## hydroxylated α-cristobalite SiO2(101) (single silanols, 4.9 OH/nm²), band of the Si-O stretch of OH bonded to Hf and Si (mixed with the torsion of OH bonded to Si; 2 modes per cell) at the reacting site before the step Hf-O-H* + InMe3 → Hf-O-InMe2* + CH4 (earlier: HfCl4 binds at O-H and loses Cl as HCl, then H2O replaces the grafted group's Cl with OH, releasing HCl (three times)), A_cell = 1.6 nm²
PBEsol results
remark: not checked against measurements; rough, from few k-points
IR intensity per cell summed over both in-plane directions: 320 km/mol